First-principles data

PBEsol predicts that B2 AuTi (remark: without LO-TO splitting) has a highest phonon wavenumber at q = 0 (without LO–TO splitting) of 137 cm^-1.
PET-MAD-S 1.6 (machine-learned potential) predicts that ZrHfCa$_2$Sb$_4$ [P2/m, monoclinic] (remark: without LO-TO splitting) has a highest phonon wavenumber at q = 0 (without LO–TO splitting) of 195 cm^-1.